| formula | symmetry | system | functional | work function [eV] |
|---|---|---|---|---|
| Sr3Ir2C(101) slab | C2/c, no. 15 | Sr termination above Ir | r²SCAN | 2.72 |